Calculated properties

Within rVV10, GaIn3Se2S2 in No. 8 (remark: doubtful) is found to have a CBM effective mass of 0.22 m_e. Pb2CsF5 in No. 139 (+0.8% axial strain in the [100] direction) was studied in r²SCAN, where its strain-induced change in total energy equals 0.285 meV atom⁻¹ and its σ (uniaxial, tension positive) equals 0.595 GPa. Within HSE06, BiVNbTi in No. 139 (ε_biax = +1% in the (100) plane) (remark: without LO-TO splitting) is found to have a highest phonon wavenumber at q = 0 (without LO–TO splitting) of 254 cm-1. Within HISS, Tl2VF4 in No. 139 (ε_biax = +2.4% in the (001) plane) is found to have a highest spin moment of any atom of 2.441 μB, a strain-induced change in total energy of 6.088 meV atom⁻¹ and a mean in-plane stress σ∥ (positive = tensile) of 2.208 GPa.